Sn₃Ni₂Au [P6₃/mmc] was studied in MS1, where its theoretical band-gap energy equals 0.00 eV.

IrFeCaGe₂ [I-4m2] (+1.5% biaxial strain in the (100) plane, other dimensions held) was studied in HSE06, where its theoretical band-gap energy equals 0.00 eV.

Within DD-RSH-CAM, Hf₂TeOH₂Br₂ [Pm] is found to have a theoretical band-gap energy of 2.21 eV.

NiCo₃Nb₂Si₄ [P-4m2] was studied in PBEsol+SOC, where its theoretical band-gap energy equals 0.00 eV.

Within HSE06, Cr3Pt5 [P4/mmm] (on the lattice of V3Pt5) is found to have a theoretical band-gap energy of 0.00 eV.

Mg2CuGaSe4 [Fmm2] was studied in ωB97X, where its theoretical band-gap energy equals 6.79 eV.

Within HSE06, ordered Rb₀.₅Na₀.₅BiTi₂O₆ [Amm2] (on the lattice of KNaBi2Ti4O12) is found to have a theoretical band-gap energy of 4.03 eV.

Within r²SCAN, CsGeO₆I [P312] (remark: doubtful: two programs disagree under PBEsol) is found to have a theoretical band-gap energy of 3.40 eV.

PtCuOCl₂ [C2/c] (on the lattice of PdPtOCl2) was studied in PBEsol, where its theoretical band-gap energy equals 0.00 eV.

PtIr₃Rh₄Mn₄Si₄ [P-43m] was studied in HISS, where its theoretical band-gap energy equals 0.00 eV.

Within PBEsol+DMFT, IrCr₅ [P4/mmm] (+3% biaxial strain in the (001) plane) is found to have a theoretical band-gap energy of 0.00 eV.

Al₅Ag₄ [P-1] was studied in HSE06, where its theoretical band-gap energy equals 0.00 eV.

Within HSE06+D3, C₆H₅ClN₂ [P-1] is found to have a theoretical band-gap energy of 3.51 eV.

Within HSE06, PdSiSe₃ [C2/m] (+1% uniaxial strain along [100]) is found to have a theoretical band-gap energy of 1.87 eV.

ordered CdS₀.₂₅Se₀.₇₅ [Cmmm] was studied in HSE06, where its theoretical band-gap energy equals 0.46 eV.

C₂H₈MgN₂O₄Te₂ [P2₁/c] (at 8 GPa) was studied in LDA, where its theoretical band-gap energy equals 2.41 eV.

Within HSE06+D3(BJ), ordered Ti₀.₅Zr₀.₅S₁.₇₅Se₀.₂₅ [P3m1] (on the lattice of Hf2Zr2S7Se) is found to have a theoretical band-gap energy of 0.90 eV.

Within HSE06, Sn₂ReS₂Se₄ [P3m1] is found to have a theoretical band-gap energy of 0.00 eV.

CO₂ phase III (at 0.5 GPa) was studied in LDA, where its theoretical band-gap energy equals 6.38 eV.

Within mBEEF, VHf₂ScC₄ [P2/m] is found to have a theoretical band-gap energy of 0.00 eV.

Mg₄Sr₄Ba [I4/mmm] was studied in PBEsol, where its theoretical band-gap energy equals 0.00 eV.

Within PBE0@PBE, RbKBrI [P4/mmm] (+1.6% biaxial strain in the (110) plane, other dimensions held) is found to have a theoretical band-gap energy of 5.81 eV.

Within r²SCAN, NaAuS2 [C2/m] (on the lattice of NaAuSe2) is found to have a theoretical band-gap energy of 0.36 eV.

Within DSH, WMoAs2Br2 [P3m1] (+1% biaxial strain in the (0001) plane) is found to have a theoretical band-gap energy of 0.92 eV.

AsCl₅ [P2₁/c] (on the lattice of SbCl5) was studied in GW (G0W0 from PBE), where its theoretical band-gap energy equals 3.54 eV.

Within HISS, Cr2TaNbC4 [P2/m] is found to have a theoretical band-gap energy of 0.00 eV.

Within r2SCAN+D3(BJ), Hf3TiSe5Te3 [P3m1] (+2.4% uniaxial strain along [1-100], other dimensions held) is found to have a theoretical band-gap energy of 0.00 eV.

Si₂H₇NS [Cc] (+1.5% biaxial strain in the (001) plane) was studied in optB86b-vdW, where its theoretical band-gap energy equals 2.97 eV.

Within optB86b-vdW, IrRu4Ag [P3m1] (on the lattice of IrCo4Ag) is found to have a theoretical band-gap energy of 0.00 eV.

Within mTASK, C₃₁H₁₉N₃ [Cc] (-1.5% biaxial strain in the (001) plane) is found to have a theoretical band-gap energy of 3.02 eV.

C₈H₄N₂ [P2₁/c] (at 2 GPa) was studied in HSE06+D3, where its theoretical band-gap energy equals 3.99 eV.

BiInAu₂Pt [P3m1] was studied in PBEsol, where its theoretical band-gap energy equals 0.00 eV.